Simulation summary

the reaction Ru(dmbd)(CO)3* → Ru(CO)3* + dmbd* on Ru(0001) precovered with 7.5 NH per nm², 1.59 nm² cell, dmbd: 2,3-dimethylbutadiene; harmonic transition-state theory on optB88-vdW//rev-vdW-DF2 (remark: the same calculation in rev-vdW-DF2 missed its lab check on clean surfaces' barriers; a lower path may have been missed; only an estimate, as no saddle converged; may be too fast, as any rise to the separated fragments isn't counted); decadic logarithm of the forward rate coefficient in s⁻¹ at 200 °C 3.7; decadic logarithm of the forward rate coefficient in s⁻¹ at 300 °C 5.7; decadic logarithm of the forward rate coefficient in s⁻¹ at 400 °C 7.2; log10(reaction probability per collision from the gas) at 300 °C, site blocking by the layer ignored 0.0
Ir(111) surface reaction AlH3(N(CH3)3) → AlH3 + N(CH3)3 (all species adsorbed); harmonic transition-state theory on RPBE//rev-vdW-DF2 (remark: it probably has a faster way to split; only an estimate, as no saddle converged); decadic logarithm of the forward rate coefficient in s⁻¹ at 200 °C -1.4; decadic logarithm of the forward rate coefficient in s⁻¹ at 300 °C 1.3; decadic logarithm of the forward rate coefficient in s⁻¹ at 400 °C 3.3; base-10 logarithm of the reactive sticking coefficient at 300 °C 0.0
reaction Mo(C6H6)* → Mo(cyclo[CCHCHCHCHCH])* + H* on Mo(321); harmonic transition-state theory on RPBE//rev-vdW-DF2 (remark: the barrier may be far too high, as the path may not begin at the reactant's lowest pose); decadic logarithm of the forward rate coefficient in s⁻¹ at 200 °C 7.5; decadic logarithm of the forward rate coefficient in s⁻¹ at 300 °C 8.6; decadic logarithm of the forward rate coefficient in s⁻¹ at 400 °C 9.4; 300 °C reverse rate constant per site at unit coverages, log10(k/s⁻¹) 4.4
elementary step cyclo-C5* → CCCCC* on the Rh(111) surface, ring-C5: a ring of bare carbon atoms; harmonic transition-state theory on rev-vdW-DF2 (remark: this method missed its lab check on barriers); decadic logarithm of the forward rate coefficient in s⁻¹ at 200 °C 10.4; decadic logarithm of the forward rate coefficient in s⁻¹ at 300 °C 10.9; decadic logarithm of the forward rate coefficient in s⁻¹ at 400 °C 11.3; log10 k_r (s⁻¹) for the reverse reaction at 300 °C -4.8